Computed values

Formula; Symmetry; System; Functional; Remark; Result
SiCl3CH3 on the Si-terminated PtSi(011) surface (axes b < a < c); -; -; RPBE//rev-vdW-DF2; the same calculation in rev-vdW-DF2 missed its lab check; "E_ad (negative = bound) 0.22 eV; formation energy relative to CH4(g), SiH4(g), HCl(g) and H2(g) -1.74 eV"
an isolated pair of neutral H and Ti atoms; -; lowest electronic state found, relative to the separate atoms; scalar-relativistic LDA; not checked against measurements; "interaction energy at a separation of 0.25 Å 371.0 eV; interaction energy at a separation of 0.3 Å 254.8 eV; interaction energy at a separation of 0.35 Å 178.5 eV; interaction energy at a separation of 0.4 Å 127.0 eV; interaction energy at a separation of 0.45 Å 91.70 eV; interaction energy at a separation of 0.5 Å 67.25 eV"
O-precovered Ru(0001) (0.25 ML, hcp sites, 2×2); -; "C atom (in C6H18N3Sn; bonded to 3 H and N; C-N 1.41 Å) of reacted Sn(NMe2)4 (split into C6H18N3Sn (on Ru) and C2H6N (on Ru)), areal coverage of 0.99 per square nanometer"; r²SCAN ΔSCF on r²SCAN+rVV10 geometries; "not checked against measurements; other products may be lower"; "ΔBE(C 1s) relative to C bound to 3 H and N in TDMASn vapor after adding the pre-adsorption work function φ -0.73 eV; C 1s initial-state CLS (vs. C bonded to 3 H and N in gas-phase TDMASn, adsorbate-free surface work function added) 1.86 eV; final-state (screening) part of the C 1s shift (relative to C bonded to 3 H and N in gaseous Sn(NMe2)4, after adding the adsorbate-free surface's work function) -2.59 eV"
3-layer MoS2 with AbA CaC AbA stacking; -; stacking listed bottom to top, anions in uppercase; r²SCAN+rVV10; not checked against measurements; "atom-averaged electrostatic potential of layer 2 minus that of layer 1 (counting from the bottom) 61.1 mV; interlayer electron transfer from layer 1 up to layer 2 -1.80 ×10¹² cm⁻²; atom-averaged electrostatic potential of layer 3 minus that of layer 2 (counting from the bottom) -61.1 mV; interlayer electron transfer from layer 2 up to layer 3 1.80 ×10¹² cm⁻²"
hexagonal Nb5Ge3B; P63/mcm, No. 193; r2SCAN-relaxed structure; HSE06 + Boltzmann transport with a constant mean free path; "the same calculation in r2SCAN missed its lab check; a component's sign depends on the scattering that is assumed"; "normal Hall coefficient at 295 K (low field along a, negative for n-type conduction) -1.08 ×10⁻¹⁰ m³/C; 295 K low-field ordinary Hall coefficient (B along c, electrons negative, holes positive) 2.47 ×10⁻¹⁰ m³/C; direction-averaged ordinary low-field Hall coefficient R_H at 295 K (negative for electrons) 0.101 ×10⁻¹⁰ m³/C"
monoclinic Al7BN8; Cm, No. 8; Mg interstitial defect (Mg_{i}), ordered alloy; r²SCAN; "the guest may have taken a host atom's site; may be far off, from a poor partition"; "Q_Bader(Mg), q = +1 1.70 e; Q_Bader(Mg), q = 0 1.70 e"
amorphous In-Ga-Zn oxide (In:Ga:Zn = 5:1:6); -; "In atom (neighbours O at 2.07, 2.14, 2.19, 2.21, 2.22 and 2.42 Å; nearest metal Zn at 2.93 Å; 5.64 Å from the defect) at an O vacancy (charge +1; the missing O was bonded to 2 In and 2 Zn; nearest metals In at 2.0 Å, Zn at 2.1 Å, In at 2.2 Å, Zn at 2.6 Å and Ga at 3.6 Å)"; LAK on r²SCAN geometries; "a learned potential made the glass; this form is never the stable one in HSE06"; "s-like net spin within the atom's PAW radius 0.001 electrons; atomic p spin population (PAW sphere) 0.002 electrons; spin-up minus spin-down d occupation in the atom's PAW sphere 0.001 electrons"
amorphous ternary oxide containing indium and gallium in a mole ratio of 1 to 1; -; "O atom (neighbours Ga at 1.85 Å (which has 4 O), In at 2.04 Å (4 O), In at 2.14 Å (6 O); H at 2.26 Å; 2.26 Å from the defect) at interstitial H (charge -1; as H on metal; nearest metals Ga at 1.5 Å, In at 1.9 Å, In at 3.1 Å, Ga at 3.2 Å and Ga at 3.2 Å)"; LAK ΔSCF on r²SCAN geometries; "not checked against measurements; a learned potential made the glass; usually not the lowest form at this charge; without the cell's charged background, about 0.2 eV higher per unit of positive charge"; O 1s chemical shift in binding energy, referenced to the average of all O sites in the defect-free film -0.33 eV
aqueous [In(C2H7O7P2)(H2O)4]²⁺; -; "octahedral, singlet, ligand bound by 2 phosphoryl O, protonated at alcohol O and phosphoryl O ×3; ligand, in any protonation state: 1-hydroxyethane-1,1-diphosphonate"; ωB97M-V/SMD//B3LYP-D4 with no outer waters; -; "IAO-derived charge on the indium atom 1.68 e; intrinsic atomic orbital charge on the 1-hydroxyethane-1,1-diphosphonate ligand -0.40 e; average IAO charge per water ligand 0.18 e; net atomic charge of the most positive H from IAO population analysis 0.457 e"
cubic AlP; -; O dopant on a P site (O_{P}), charge state +1, off-center O, free-carrier scattering neglected, defect concentration 1×10²⁰ cm⁻³, 300 K, RTA; r²SCAN + T-matrix and Boltzmann transport; "this method missed its lab check on dopants that give free carriers; the defect's scattering is probably a little low"; "phonon frequency f_50 at 50% of the accumulated κ_ph 2.2 THz; phonon mean free path Λ corresponding to a normalized cumulative thermal conductivity of 50% 280 nm"
reaction Mo(CH2CHCH2)Cp(CO)2* → Mo(CH2CHCH2)Cp(CO)* + CO* on Mo(110) precovered with 1.1 (Cp) per nm²; -; lateral cell area: 1.75 nm²; r²SCAN+rVV10//rev-vdW-DF2; "the same calculation in rev-vdW-DF2 missed its lab check on clean surfaces' barriers; it may split as it lands"; reaction barrier measured from the adsorbed reactant 0.26 eV
low-density non-crystalline InGaZnO4 (mass density 4.75 g/cm³); -; Zn atom (bonded to 4 O at 1.90 to 1.98 Å), quenched structure 4, no defects; r²SCAN; "such values missed their lab check; a learned potential made the glass"; "⁶⁷Zn NMR quadrupolar coupling parameter C_Q -5.7 MHz; asymmetry η_Q of the quadrupole coupling tensor 0.81"
P on S's site in free-standing monolayer 1T-HfS2; -; -; r²SCAN+rVV10+SOC; such values missed their lab check; "ε(+2/+1) − E_v -0.31 eV; E_c − ε(+2/+1) 1.87 eV; CTL (+2/+1) w.r.t. vacuum -6.95 eV; ε(+1/−1) − E_v 0.31 eV; E_c − ε(+1/−1) 1.25 eV; CTL (+1/-1) w.r.t. vacuum -6.33 eV"
HfO2 on Al2O3 (both amorphous); -; "Hf atom (bonded to 6 O at 2.02 to 2.54 Å; 2.1 Å from the defect's centre; 4.7 Å into the amorphous HfO2 from the interface) at an O vacancy (charge +1; spin moment 1 μB; 3.1 Å into the amorphous HfO2 from the interface) in a stack"; PBEsol ΔSCF on HSE06 geometries; "atoms' shifts narrowly missed their lab check; one small model of the interface; the mean of any spin-split line; includes a move of the unpaired electrons, which photoemission may not show; the frozen core made Hf's shifts 21% too large in test molecules"; E_B − ⟨E_B⟩ for Hf 4f (average taken inside the amorphous HfO2 without the defect) 0.24 eV
splitting of chemisorbed AlHF into adsorbed AlF and a hydrogen adatom on Al-terminated Al3Ti(110); -; -; harmonic transition-state theory on rev-vdW-DF2; this method missed its lab check on barriers; "log10 of the forward rate constant in s⁻¹ at 200 °C 9.4; log10 of the forward rate constant in s⁻¹ at 300 °C 10.2; log10 of the forward rate constant in s⁻¹ at 400 °C 10.7; log10 k_b (s⁻¹ per site, unit coverages) at 300 °C 10.9"
P21/c HfO2 with 3.12% of the cations replaced by Ba, charge-balanced by O vacancies at 1.56% site concentration; -; in-plane lattice fixed to the polar phase's (111) plane at +3% biaxial strain, most stable orientation of this phase, one Hf31BaO63 special quasirandom structure; LDA; not checked against measurements; energy referenced to the polar Pca21 film -49.0 meV per formula unit
amorphous In-Ga-Zn oxide (In:Ga:Zn = 2:1:1); -; "Ga atom (neighbours O at 1.82, 1.83, 1.86 and 1.92 Å; nearest metal Zn at 3.03 Å; 2.09 Å from the defect) at an O vacancy (charge +2; the missing O was bonded to 1 In, 2 Ga and 1 Zn; nearest metals Ga at 2.1 Å, Ga at 2.2 Å, In at 2.7 Å, Ga at 3.0 Å and Zn at 3.1 Å)"; LAK ΔSCF on r²SCAN geometries; "not checked against measurements; a learned potential made the glass; includes a lasting rearrangement of the glass; without the cell's charged background, about 0.2 eV higher per unit of positive charge"; Ga 2p chemical shift in binding energy, referenced to the average of all Ga sites in the defect-free film 0.14 eV
gaseous [Ag(OH)]2; -; -; ωB97M-V//PBE0-D3(BJ); -; ground-state spin multiplicity, M = 2S + 1 1
m-HfO2; -; oxygen divacancy (V_{O}–V_{O}), charge +1, spin 1/2, on the O site with 4 Hf at a mean 2.20 Å and the O site with 3 Hf at a mean 2.08 Å, about C1 symmetry, nucleus: O with 4 Hf at 2.16 to 2.27 Å, 6.05 Å from the atom with the most spin; r²SCAN on HSE06 geometries; in a test radical the isotropic part was over 25% off the all-electron value; "isotropic hyperfine parameter a for ¹⁷O -9.38 MHz; oxygen-17 anisotropic hyperfine constant b, defined by A∥ = a + 2b -1.29 MHz"
O3 adsorbed on bare Cu(100); -; coverage 0.99 per nm², intact; rev-vdW-DF2; at best metastable, as a reacted form is lower in r2SCAN+rVV10; min. d(O–Cu), adsorbate O to surface Cu 1.97 Å
α-quartz SiO2; P3221, No. 154; Y dopant on a Si site (Y_{Si}), charge 0, spin 1/2, about C1 symmetry, nucleus: Y with 6 O at 2.02 to 2.88 Å, part of the defect, 2.59 Å from the atom with the most spin; PBEsol on HSE06 geometries; the isotropic part lacks core polarization; "⁸⁹Y Fermi contact coupling a_iso 4.09 MHz; Y-89 axial HFCC b (A∥ = a_iso + 2b) -0.01 MHz"
gaseous hydrogen selenide (H2Se); -; Se atom (bonded to 2 H), single molecule in vacuum; r²SCAN+rVV10; -; d(Se–H) 1.46 Å
L12 NbRu3; Pm-3m; -; HSE06; "not checked against measurements; this method has a lower state, which isn't used"; ρ₀λ product (constant mean free path approximation) 4.91 ×10⁻¹⁶ Ω m²
gaseous MoF5(NH2); -; name: amidopentafluoromolybdenum; ωB97X-D3(BJ); -; "smallest molybdenum–fluorine internuclear separation (central atom to ligand) 1.835 Å; longest centre–ligand distance r_max(Mo–F) 1.852 Å; r(Mo-N) 1.906 Å; smallest F–Mo–F bond angle 84 °; largest F–Mo–F bond angle 163 °; θ_min(F–Mo–N) 79 °"
addition WOCl4(g) + H2(g) → WH(OH)Cl4(g); -; -; transition-state theory with Eckart tunneling on ωB97M-V//ωB97X-D3(BJ); "not checked against measurements; may be far slower at low pressure"; "base-10 logarithm of the high-pressure-limit probability of reaction per collision at 100 °C -30.4; base-10 logarithm of the high-pressure-limit probability of reaction per collision at 200 °C -24.9; base-10 logarithm of the high-pressure-limit probability of reaction per collision at 300 °C -21.2; base-10 logarithm of the high-pressure-limit probability of reaction per collision at 400 °C -18.6"
a Si dangling bond (backed by two C and one N) near the interface of nitrided SiO2 on 4H-SiC(11-20); -; 0.6 Å into the 4H-SiC from interface 1, total charge 0, reaction: Si• + H2O → Si-OH + H; HISS; "one path at one site in one model; an end point may not be fully relaxed; not checked against measurements"; "energy change from the isolated neutral dangling bond and gaseous H2O to the initial state 0.20 eV; final-state energy, E_FS, with the bare neutral dangling bond and H2O in the gas phase as the energy zero 0.22 eV"
two-atom system of uncharged O and Ta in free space; -; lowest electronic state found, relative to the separated-atom limit; scalar-relativistic CCSD(T); not checked against measurements; "interaction energy at a separation of 0.5 Å 852.8 eV; interaction energy at a separation of 0.6 Å 464.4 eV; interaction energy at a separation of 0.7 Å 256.6 eV"
gas-phase dissociative electron attachment e⁻ + TiCl3(OMe) → TiCl3⁻ + OCH3; -; -; B2GP-PLYP-D3(BJ)//ωB97X-D3(BJ); not checked against measurements; thermodynamic threshold (T = 0 K) 2.29 eV
gas-phase reaction SiH2Me2 + NH3 → SiH2Me(NH2) + CH4; -; -; transition-state theory on ωB97M(2)//PBE0-D3(BJ); "not checked against measurements; the barrier from the reactants' complex may be much higher"; "lg(k′/s⁻¹) at 200 °C and 100 Pa coreactant partial pressure, pseudo-first-order -20.6; lg(k′/s⁻¹) at 300 °C and 100 Pa coreactant partial pressure, pseudo-first-order -16.4; lg(k′/s⁻¹) at 400 °C and 100 Pa coreactant partial pressure, pseudo-first-order -13.5"
AlN; -; vacancy–Si complex (V_{Al}–Si_{Al}), charge -1, C1 symmetry, atom: the defect's Si, with 4 N as neighbours; r²SCAN; -; "on-site force constant along the stiffest axis (all other atoms fixed) 41.3 eV/Å²; second-largest eigenvalue of the single-atom Hessian (all other atoms frozen) 28.4 eV/Å²; self-force constant along the softest principal axis with the rest of the lattice frozen 26.4 eV/Å²"
the gas-phase reaction ZnH(iPr) → ZnH + iPr; -; -; a collision-limit estimate on PBE0-D3(BJ); not checked against measurements; "upper bound on log10(k∞/s⁻¹) at 200 °C -8.6; upper bound on log10(k∞/s⁻¹) at 300 °C -4.0; upper bound on log10(k∞/s⁻¹) at 400 °C -0.7"
surface reaction cyclo[CCH2CH2CHCHCH2CH2CH](ads) → cyclo[CCH2CH2CCHCH2CH2CH](ads) + H(ads) on Ir(211); -; -; harmonic transition-state theory on optB88-vdW//rev-vdW-DF2; the same calculation in rev-vdW-DF2 missed its lab check on barriers; "log10 of the forward rate constant in s⁻¹ at 200 °C 10.6; log10 of the forward rate constant in s⁻¹ at 300 °C 11.0; log10 of the forward rate constant in s⁻¹ at 400 °C 11.3; log10 k_b (s⁻¹ per site, unit coverages) at 300 °C 7.3"